DFT results

tetragonal RhLaGe (space group P4/nmm) / r²SCAN / crystal density: 7.90 g cm⁻³ / cohesive energy per atom: 5.35 eV per atom / density of states at the Fermi level: 0.519 per eV per atom
rhombohedral In$_2$Ni$_3$Se (space group R-3m) / r²SCAN / crystal density: 7.16 g cm⁻³ / formation energy ΔE$_{cp}$ relative to the most competing phases: 175 meV atom⁻¹ / cohesive energy per atom: 3.67 eV per atom / density of states at the Fermi level: 0.84 per eV per atom
orthorhombic AgCs (space group Cmcm) / HSE06+D3 / crystal density: 4.82 g cm⁻³ / formation energy ΔE$_{cp}$ relative to the most competing phases: 157 meV atom⁻¹
orthorhombic Sc$_2$Zn$_8$Mg$_{29}$O$_{40}$ (space group Pmm2) / r²SCAN / crystal density: 4.30 g cm⁻³ / formation energy ΔE$_{cp}$ relative to the most competing phases: 44 meV atom⁻¹ / cohesive energy per atom: 5.03 eV per atom